Within r²SCAN+rVV10, hcp In is found to have a ΔEf of 0.0 eV atom⁻¹. Within HSE06 hybrid DFT, copper magnesium oxide (CuMg5O6) (C2/m) is found to have a ΔEf of -2.4 eV atom⁻¹. Within r2SCAN meta-GGA, tantalum niobium telluride (Ta5Nb2Te) (Pmmm) is found to have a ΔEf of -0.1 eV atom⁻¹. TeSe2 (C2) was studied in r²SCAN+rVV10, where its ΔEf equals 0.0 eV atom⁻¹. calcium cadmium zinc antimonide (Ca7CdZn16Sb16) (C2/m) was studied in HSEsol, where its ΔEf equals -0.5 eV atom⁻¹. scandium chromium oxide (Sc3CrO6) (R-3) was studied in r²SCANh, where its ΔEf equals -3.6 eV atom⁻¹. BeGa2GeAs4 (I-42m) was studied in r²SCAN+rVV10, where its ΔEf equals -0.3 eV atom⁻¹. Experiment gives ZnP2 (P43212) a formation enthalpy of -101.7 kJ/mol (tetragonal, 298 K). Within r2SCAN meta-GGA, α-ZnP2 (P4_32_12) is found to have a ΔEf of -0.3 eV atom⁻¹. Within r2SCAN meta-GGA, Ta5CN4 (R-3m) is found to have a ΔEf of -1.2 eV atom⁻¹. Within r2SCAN meta-GGA, KNa11BiNb3O16 (Cm) is found to have a ΔEf of -2.2 eV atom⁻¹. Within optB86b-vdW, HfNH (Pnma) is found to have a ΔEf of -1.2 eV atom⁻¹. Within r2SCAN meta-GGA, Sc7C2O6 (R-3m) is found to have a ΔEf of -2.8 eV atom⁻¹. cesium lanthanum silver selenide (CsLa2AgSe4) (Cmcm) was studied in r2SCAN meta-GGA, where its ΔEf equals -1.8 eV atom⁻¹. Within r²SCAN+rVV10, cesium barium silicide (CsBa4Si5) (Pmmn) is found to have a ΔEf of -0.5 eV atom⁻¹. Within r2SCAN meta-GGA, Ti2Bi (I41/acd) is found to have a ΔEf of -0.2 eV atom⁻¹. Cu4NiPt4IrTe11I4 (C2/m) was studied in r²SCAN+rVV10, where its ΔEf equals -0.2 eV atom⁻¹. Within r2SCAN meta-GGA, yttrium aluminum rhodium oxide (Y23Al8RhO48) (P1) is found to have a ΔEf of -3.6 eV atom⁻¹. Ga14O20S (P-1) was studied in HSE06 hybrid DFT, where its ΔEf equals -1.9 eV atom⁻¹. Within r2SCAN meta-GGA, Hf3TaNi4InSn3 (P-4m2) is found to have a ΔEf of -0.5 eV atom⁻¹. Within r²SCAN+rVV10, yttrium gallium fluoride (YGaF6) (R-3) is found to have a ΔEf of -3.7 eV atom⁻¹. Li10Ca4CdSi5S20 (I222) was studied in r²SCAN+rVV10, where its ΔEf equals -1.4 eV atom⁻¹. Within r²SCANh, Bi3AlO6 (Cmc21) is found to have a ΔEf of -1.7 eV atom⁻¹. Within r²SCAN+rVV10, samarium silver antimonide (Sm5Ag2Sb) (I4/mcm) is found to have a ΔEf of -0.5 eV atom⁻¹. Within B3LYP, Pt7RhO15F (Pm) is found to have a ΔEf of -0.6 eV atom⁻¹. ZnH2 (I-42d) was studied in r²SCAN+rVV10, where its ΔEf equals 0.1 eV atom⁻¹. Within r2SCAN meta-GGA, Na2MgSiSe4 (C2) is found to have a ΔEf of -1.1 eV atom⁻¹. CsKNaPO4 (P2_13) was studied in r2SCAN meta-GGA, where its ΔEf equals -2.3 eV atom⁻¹. Ti3GeN2 (P63/mmc) was studied in r2SCAN meta-GGA, where its ΔEf equals -1.5 eV atom⁻¹. Within HSE06 hybrid DFT, AuTi6O12Cl (C2/c) is found to have a ΔEf of -2.9 eV atom⁻¹. titanium nickel aluminum silicide (Ti12NiAl6Si17) (Amm2) was studied in GGA-PBEsol, where its ΔEf equals -0.6 eV atom⁻¹. Within r2SCAN meta-GGA, Li2CaMgAl2N4 (P-1) is found to have a ΔEf of -1.1 eV atom⁻¹. Li8Ba3Sr3Si4N12 (P2) was studied in r²SCAN+rVV10, where its ΔEf equals -1.1 eV atom⁻¹.